We ran r²SCAN on CuRhNi2Al2 (space group No. 38) and found that its density is 7.656 g/cm³, its mean distance to the nearest neighbour is 2.493 Å, its lattice constant a is 3.661 Å, its lattice constant b is 3.738 Å, its lattice constant c is 10.71 Å and its mean distance from the Rh site to its 12 nearest neighbours is 2.570 Å.
As measured, Rb (Im-3m) has a density of 1.532 g/cm³ (at STP). When hcp Rb is calculated with GGA-PBEsol, the density is 1.639 g/cm³, the mean distance to the nearest neighbour is 4.937 Å, the lattice constant a is 4.994 Å, the lattice constant c is 8.016 Å and the shortest distance from Rb to another atom is 4.937 Å.
We ran GGA-PBEsol on Co3Sn4 (space group No. 12) (magnetic moments reversed on every other (010) plane) and found that its density is 9.002 g/cm³ and its mean distance to the nearest neighbour is 2.543 Å.
We ran r2SCAN+D3(BJ) on HfSn2PtS8 (space group No. 10) and found that its density is 5.432 g/cm³, its mean distance to the nearest neighbour is 2.465 Å, its lattice constant a is 5.887 Å, its lattice constant b is 7.158 Å, its lattice constant c is 6.293 Å and its β of the conventional cell is 90.30 °.
When HfFeAs (space group No. 189) is calculated with GGA-PBEsol (remark: not the ground state), the density is 11.70 g/cm³, the mean distance to the nearest neighbour is 2.513 Å, the lattice constant a is 6.458 Å, the lattice constant c is 3.646 Å and the mean distance from the Hf site to its 15 nearest neighbours is 2.958 Å.
We ran r²SCAN on Sn3Bi (space group I-42d) and found that its density is 8.040 g/cm³, its mean distance to the nearest neighbour is 3.073 Å, its lattice constant a is 8.489 Å, its lattice constant c is 6.479 Å and its mean distance from the Bi site to its 6 nearest neighbours is 3.202 Å.
We ran GGA-PBEsol on HfRu3Si4 (space group No. 6) and found that its density is 8.267 g/cm³, its mean distance to the nearest neighbour is 2.412 Å, its lattice constant a is 5.684 Å, its lattice constant b is 3.093 Å, its lattice constant c is 7.044 Å and its β of the conventional cell is 105.5 °.
We ran r²SCAN on ScInGaTiO6 (space group No. 146) and found that its density is 5.526 g/cm³, its mean distance to the nearest neighbour is 1.999 Å, its lattice constant a is 5.243 Å, its lattice constant c is 14.14 Å and its mean distance from the Ti site to its 6 nearest neighbours is 2.053 Å.